Compound & Symmetry & System & Functional & Remark & Log10 of the equilibrium pairing constant (the pairs' concentration over the product of the lone atoms', all per host atom, in dilute solution at 100 °C) & Log10 of the equilibrium pairing constant (the pairs' concentration over the product of the lone atoms', all per host atom, in dilute solution at 400 °C) \\
\hline
Cu & Fm$\bar{3}$m & substitutional-interstitial Co-B pair (Co on the Cu site), 108-atom host supercell & RPBE on rescaled r²SCAN geometries & not checked against measurements; the lone B has another site of nearly the same energy; the functionals find different magnetic states; only an order of magnitude, with no vibrational entropy & 10.0 & 5.9 \\